Computed values

crystal, symmetry, system, method, remark, result, experiment
rhombohedral KLiTlP, No. 160, -, PBEsol+D3(BJ), -, cell volume per atom 24.6 Å^3/atom, -
spinel tricobalt tetraselenide, -, -, BEEF-vdW, -, formation energy from the elements -0.22 eV atom⁻¹, "Co0.75Se (alloy, γ): formation enthalpy = -71.4 kJ/mol (873 K result recalculated to 298 K with estimated heat capacity, isopiestic vapour pressure)"
trigonal BaSn₂Te₃, No. 164, -, GGA-PBEsol, -, cell volume per atom 34.6 Å^3/atom, -
rhombohedral ZnIn₄P₄O, No. 160, -, SevenNet-0 (machine-learned potential), -, wavenumber of the lowest-lying optical phonon at the Brillouin zone centre (negative if imaginary) -104.5 cm⁻¹, -
orthorhombic carbon disulfide, No. 64, -, DD-r2SCANH, -, calculated minimum vertical band gap 5.848 eV, -
triclinic C₂₀H₁₄N₂, No. 2, under 2 GPa, rVV10, doubtful: the cell isn't fully relaxed, me* 2.48 m0, -
monoclinic C₂H₄Sb₄, No. 14, biaxially strained by +1% in the (010) plane, r2SCAN+D3(BJ), -, cell volume per atom 18.1 Å^3/atom, -
cubic Ru₇Al, No. 225, -, optB86b-vdW, -, formation energy from the elements 0.03 eV atom⁻¹, -
tetragonal Ba₂VInAl₂S₈, No. 111, constrained to the Sr₂VInAl₂S₈ lattice, r2SCAN+rVV10, -, calculated band gap Eg 1.04 eV, -
tetragonal Li₂MnCl₄, No. 121, -, MACE-MPA-0 (machine-learned potential), -, second-order elastic constant C44 9.60 GPa; Poisson's ratio (Voigt–Reuss–Hill average) 0.285; polycrystalline P-wave velocity 3.333 km/s; polycrystalline transverse sound velocity 1.827 km/s; Debye temperature derived from elastic moduli 205.6 K, -
orthorhombic MnFe₃B₄, No. 25, -, r²SCAN, doubtful, wavenumber of the lowest-lying optical phonon at the Brillouin zone centre (negative if imaginary) 184.8 cm⁻¹, -
tetragonal Ta₃B₂, No. 127, -, LDA (VWN)+SOC, -, average DOS within approximately ±0.2 eV of the Fermi level 0.279 states/eV per atom, -